DFT results

r2SCAN+rVV10 predicts that tetragonal Br2HfI4Rb2 in I4/mmm has an electrons per atom (filled shells, Rb 4p) of 6.0, a band centre from the valence band top (filled shells, Rb 4p) of -10.21 eV, an electrons per atom (filled shells, Hf 5d) of 2.6, an electrons per atom (filled shells, I 5p) of 5.4, a band centre from the valence band top (filled shells, I 5p) of -1.48 eV and an electrons per atom (filled shells, Br 4p) of 5.4.